a mean-field microkinetic model on r2SCAN+rVV10//rev-vdW-DF2 (worse than guessing on published processes) run on Rh deposition on an Rh(211) substrate by thermal ALD with sequential exposures to Rh(CH2CHCH2)(CO)2 and then CH3OH, doses: 10 Pa for 2 s then 100 Pa for 10 s, with 5 s purges (remark: this model missed its lab check; every site acts as a step edge in the model; the precursor already loosens a ligand as it lands; the model has no sink for the precursor's carbon, so any that stays limits growth; the slab's lower magnetic state isn't used; no growth of Rh, with solid C favoured; that may be false, as this functional puts deposition too far uphill; not yet steady) finished: net Rh growth per cycle at 300 °C = 0.0090 atoms/nm²